Calculated properties

1. Ag monomer on Cu(100), adsorption only, no surface reaction: RPBE (remark: the same calculation in r2SCAN+rVV10 missed its lab check) E_bind vs. free atom (> 0 if bound) 1.89 eV
2. ceria (CeO2) (Fm-3m), As on O's site: HSE06 (remark: this charge state isn't settled) shortest As–O separation, defect charge +1 1.85 Å, off-centre displacement of the As atom at charge +1 0.30 Å, shortest As–Ce separation, defect charge -1 2.61 Å, off-centre displacement of the As atom at charge -1 0.00 Å
3. gas-phase DEA reaction SiClBrI + e⁻ → SiClI + Br⁻: r2SCAN-D4//ωB97X-D3(BJ) (remark: not checked against measurements) 0 K thermochemical threshold energy -0.80 eV
4. O vacancy near the SiO₂/Si₀.₅Ge₀.₅(001) interface, Si₀.₅Ge₀.₅ coherently strained to Si, interface 2, depth 0.7 Å into a-SiO₂, 2 silicon neighbors: HSE06 (remark: one site in one model; the carrier is trapped on other atoms nearby) total spin magnetic moment (q = -2) 0.00 μ_B, nearest Si–Si spacing across the vacancy for q = -2 4.04 Å
5. Pd2Si (P-62m), 0.2 at.% excess Si: r2SCAN + dilute-defect thermodynamics (remark: this method missed its lab check on diffusion in compounds; a lower path may exist; may depend on the cell's size; the crystal distorts easily, so it may depend on the cell) Q_eff for basal-plane diffusion via divacancies at 300 °C, E_f + Em 3.34 eV
6. 6-atom Ta cluster on the Ru(0001) surface, best structure from the search, no reaction with the substrate: r2SCAN+rVV10 (remark: this method missed its lab check; a larger cell may hold a lower, longer shape) per-atom dissociation energy of the supported cluster into isolated adatoms -0.12 eV, energy per atom relative to the bulk metal 0.37 eV, binding energy per atom relative to free atoms (positive = bound) 7.93 eV, energy required to break up into separate 4- and 2-atom clusters on the surface -0.03 eV, energy required to break up into separate 3- and 3-atom clusters on the surface -0.19 eV
7. pristine Mo(110), inhibitor layer of C6H6 (bound by C6H6 → C6H5* + ½ H2), 1.54 nm² surface unit cell: optB88-vdW//r2SCAN+rVV10 (remark: r2SCAN+rVV10 missed its lab check on layers' densities and losses) saturation coverage, until sites run out or further molecules gain over 2.0 eV less than the first 2.6 molecules per nm²
8. an O vacancy near the interface of amorphous Al2O3 on amorphous InGaZn4O7, 3.8 Å into the amorphous InGaZn4O7 from interface 2, at a site bonded to 1 Ga + 1 In + 1 Zn: HSE06 (remark: one site in one model; the defect moves or rebonds away from this site) total spin magnetic moment (q = +2) 0.00 μ_B, smallest Zn-In spacing across the vacancy for defect charge +2 4.20 Å
9. underdense amorphous InGaZnO₄ of density 5.24 g/cm³, Ga atom (bonded to 4 O; 3.34 Å from the defect) at interstitial H (charge +1; as a hydroxyl; nearest metals In at 2.6 Å, Zn at 2.7 Å, Zn at 2.7 Å, Zn at 2.7 Å and Ga at 3.3 Å): HSE06 on r2SCAN geometries (remark: such values missed their lab check; a learned potential made the glass) ⁷¹Ga quadrupole coupling C_Q (eQV_zz/h) 14.2 MHz
10. Si₀.₅Ge₀.₅(100)-2×1 surface with one hydrogen atom bonded to each end of every dimer, reaction Si-H* + AsH3 → Si-AsH2* + H2, 1.22 nm² surface unit cell, gas-phase pressure of 10 Pa: transition-state theory on optB88-vdW//r2SCAN+rVV10 (remark: r2SCAN+rVV10 missed its lab check on sticking probabilities; one random arrangement of the alloy; with estimated vibrations) lg(r_net / s⁻¹) per site, competing pathways excluded, T = 150 °C -18.3, lg(r_net / s⁻¹) per site, competing pathways excluded, T = 250 °C -14.5, lg(r_net / s⁻¹) per site, competing pathways excluded, T = 350 °C -11.8, lg(r_net / s⁻¹) per site, competing pathways excluded, T = 450 °C -9.9
11. an isolated pair of neutral La and Hg atoms, lowest electronic state found, spin-unrestricted: scalar-relativistic MP2 (remark: unlike r2SCAN's) net number of unpaired electrons at 0.7 Å 5, net number of unpaired electrons at 0.8 Å 1, net number of unpaired electrons at 1 Å 3
12. pair of neutral Sc and Br atoms in vacuum, for the lowest state found, signed by the polarity of the bromine end: scalar-relativistic r2SCAN net electric dipole at a pair distance of 0.6 Å -2.77 D, net electric dipole at a pair distance of 0.7 Å -2.30 D, net electric dipole at a pair distance of 0.8 Å -1.74 D, net electric dipole at a pair distance of 0.9 Å -1.22 D, net electric dipole at a pair distance of 1 Å 0.39 D, net electric dipole at a pair distance of 1.1 Å 0.34 D
13. OH/H-terminated Si(100)-(2×1) (one of each per dimer, all OH on the same side of the dimer row), F atom (in C2HF3O2; bonded to C; one of 3 alike) of reacted CF3COOH (inserted into a surface Si-Si bond), adsorbate coverage of 0.85 per nm²: r2SCAN ΔSCF on r2SCAN+rVV10 geometries (remark: other products may be lower) F 1s XPS peak position on a binding-energy scale zeroed at the adsorbate-free surface's vacuum level and calibrated with one measured line 692.59 eV
14. amorphous indium zinc oxide with an atomic In:Zn ratio of 5:1, O atom (bonded to 3 In; 2.45 Å from the defect) at an O vacancy (charge 0; the missing O was bonded to 4 In; nearest metals In at 1.8 Å, In at 2.0 Å, In at 2.8 Å, In at 2.8 Å and In at 3.7 Å): r2SCAN (remark: such values missed their lab check; a learned potential made the glass; the structure isn't a minimum in HSE06; it may ionize in a larger cell; includes a lasting rearrangement of the glass) ¹⁷O quadrupolar coupling constant C_Q 4.09 MHz, asymmetry parameter η of the electric field gradient tensor 0.28
15. gas-phase DEA reaction RuH(CO)₃ + e⁻ → Ru(CO)₃ + H⁻: B2GP-PLYP-D3(BJ)//ωB97X-D3(BJ) (remark: not checked against measurements) 0 K thermochemical threshold energy 1.81 eV
16. Ga₂O₃ with an amorphous structure, Ga atom (bonded to 5 O; 3.72 Å from the defect) at interstitial H (charge -1; as H on metal; nearest metals Ga at 1.6 Å, Ga at 2.1 Å, Ga at 2.8 Å, Ga at 2.8 Å and Ga at 3.5 Å): r2SCAN (remark: such values missed their lab check; a learned potential made the glass; usually not the lowest form at this charge) ⁷¹Ga quadrupole coupling C_Q (eQV_zz/h) -8.6 MHz, asymmetry parameter η of the electric field gradient tensor 0.79